Computed values

BaAg2In2 [C2/c]
functional: r2SCAN
heat of formation: -0.33 eV per atom

NiInF₆ [P-1]
functional: r²SCAN+U
heat of formation: -2.31 eV per atom

HgPdS₂ [C2/c]
functional: r²SCAN+rVV10
heat of formation: -0.29 eV per atom

Sr₂PuS₄ [Pbam]
functional: r²SCAN+rVV10
heat of formation: -2.20 eV per atom

K₈O₃I₂ [C2/m]
functional: r²SCAN+rVV10
heat of formation: -1.32 eV per atom

BaPd₂GeAs [I4/mmm]
functional: r2SCAN
heat of formation: -0.78 eV per atom

MgCu₈Zn₂ [Immm]
functional: r2SCAN
heat of formation: 0.01 eV per atom

Ba₃Ag₂Zn [Pnma]
functional: r2SCAN
heat of formation: -0.21 eV per atom

Cs₂AcNpSe₄ [P2/m]
functional: r²SCAN+rVV10
heat of formation: -1.94 eV per atom

Ni₂RhPt [I4/mmm]
functional: r2SCAN
heat of formation: -0.06 eV per atom

Rh₂Al [Pnma]
functional: r2SCAN
heat of formation: -0.71 eV per atom

Sr₁₆Ru₁₅O₄₈ [P-1]
functional: r2SCAN
heat of formation: -2.05 eV per atom

Ti3PdZn4 [Pmmn]
functional: r2SCAN
heat of formation: -0.27 eV per atom

Cs₂KIrF₆ [Fm-3m]
functional: r2SCAN
heat of formation: -2.55 eV per atom

Cs₂RbInCl₄ [P2/m]
functional: r²SCAN+rVV10
heat of formation: -1.94 eV per atom

CoSc₆Te₅ [C2/m]
functional: r²SCAN+rVV10
heat of formation: -1.18 eV per atom

BaCa₂Zn₂ [Cmmm]
functional: r2SCAN
heat of formation: -0.18 eV per atom

CrZn₃ [Cmcm]
functional: r2SCAN
heat of formation: -0.02 eV per atom

Y₂Zr [I4/mmm]
functional: r2SCAN
heat of formation: 0.13 eV per atom

RbAs₄F₁₃ [I-4]
functional: r2SCAN
heat of formation: -2.39 eV per atom

VW₂MoCr [P2₁/m]
functional: r2SCAN
heat of formation: 0.03 eV per atom

ScHfTaO₆ [P4₂nm]
functional: r2SCAN
heat of formation: -3.56 eV per atom

Mg2CoNb2O8 [C2/c]
functional: r²SCAN+U
heat of formation: -2.79 eV per atom

GeH3SCl3 [Cm]
functional: r²SCAN+rVV10
heat of formation: -0.59 eV per atom